Simulation summary

DFT-PBE predicts that MoOs(112̄0) (P6̄m2) (t_film = 5.5 Å) has an electron work function of 4.03 eV.